[r2SCAN] 4H-SiC (space group P6_3mc), Ba dopant on a C site (Ba_C), lattice site of multiplicity 2 and Wyckoff letter b, bonded to 4 Si, bond lengths averaging 1.88 Å (remark: the spin is unsure): unpaired electron count at charge +5 = 1, unpaired electron count at charge +3 = 1, unpaired electron count at charge +2 = 2, unpaired electron count at charge 0 = 2, unpaired electron count at charge -1 = 1, unpaired electron count at charge -2 = 0.0
[r2SCAN] hafnium zirconium oxide HfZrO4 (space group Cmmm), Au dopant on a Zr site (Au_Zr) (remark: the spin is unsure): unpaired electron count at charge +1 = 0.0, unpaired electron count at charge 0 = 1, unpaired electron count at charge -1 = 0.0, unpaired electron count at charge -2 = 1, unpaired electron count at charge -3 = 0.0, m_loc(Au), q = 0, PAW-sphere projection = 0.39 μ_B
[r2SCAN] monoclinic ZrO2 (space group P21/c), interstitial Mo (remark: the spin is unsure; a lower state may be missing): unpaired electron count at charge +6 = 0.0, unpaired electron count at charge +5 = 1, unpaired electron count at charge +3 = 1, unpaired electron count at charge +1 = 1, unpaired electron count at charge 0 = 0.0, m_loc(Mo), q = +5, PAW-sphere projection = 0.68 μ_B
[r2SCAN] monoclinic Ga2O3, Ti dopant on a Ga site (Ti_Ga), Wyckoff position 4i, 6-fold coordinated by O, average bond length 2.00 Å: unpaired electron count at charge +1 = 0.0, unpaired electron count at charge 0 = 1